Computed values

* gaseous SeBr, name: selenium monobromide: ωB97M-V//ωB97X-D3(BJ) proportion of Se 4p character in the extra electron's orbital in the optimised anion structure 89 %, proportion of Br 4p character in the extra electron's orbital in the optimised anion structure 10 %, √⟨r²⟩ of the excess-electron orbital at the anion's equilibrium structure 1.7 angstrom
* gaseous Se(OH)(OiPr), name: hydroxo(isopropoxo)selenium: ωB97M-V//ωB97X-D3(BJ) proportion of Se 4p character in the extra electron's orbital in the optimised anion structure 59 %, proportion of O 2p character in the extra electron's orbital in the optimised anion structure 35 %, √⟨r²⟩ of the excess-electron orbital at the anion's equilibrium structure 1.8 angstrom
* gaseous Se(SiMe3)Cl, name: chloro(trimethylsilyl)selenium: ωB97M-V//ωB97X-D3(BJ) proportion of Se 4p character in the extra electron's orbital in the optimised anion structure 62 %, proportion of Cl 3p character in the extra electron's orbital in the optimised anion structure 31 %, √⟨r²⟩ of the excess-electron orbital at the anion's equilibrium structure 2.0 angstrom
* gaseous SeOCl2, name: dichlorooxoselenium: ωB97M-V//ωB97X-D3(BJ) proportion of Se 4p character in the extra electron's orbital in the optimised anion structure 53 %, proportion of O 2p character in the extra electron's orbital in the optimised anion structure 30 %, proportion of Cl 3p character in the extra electron's orbital in the optimised anion structure 15 %, √⟨r²⟩ of the excess-electron orbital at the anion's equilibrium structure 1.7 angstrom
* gaseous SeMeCl, name: chloro(methyl)selenium: ωB97M-V//ωB97X-D3(BJ) proportion of Se 4p character in the extra electron's orbital in the optimised anion structure 65 %, proportion of Cl 3p character in the extra electron's orbital in the optimised anion structure 30 %, √⟨r²⟩ of the excess-electron orbital at the anion's equilibrium structure 2.0 angstrom
* gaseous Se(OMe)2, name: dimethoxoselenium: ωB97M-V//ωB97X-D3(BJ) proportion of Se 4p character in the extra electron's orbital in the optimised anion structure 59 %, proportion of O 2p character in the extra electron's orbital in the optimised anion structure 35 %, √⟨r²⟩ of the excess-electron orbital at the anion's equilibrium structure 1.8 angstrom
* gaseous Se(OMe), name: methoxoselenium: ωB97M-V//ωB97X-D3(BJ) proportion of Se 4p character in the extra electron's orbital in the optimised anion structure 85 %, proportion of O 2p character in the extra electron's orbital in the optimised anion structure 12 %, √⟨r²⟩ of the excess-electron orbital at the anion's equilibrium structure 1.6 angstrom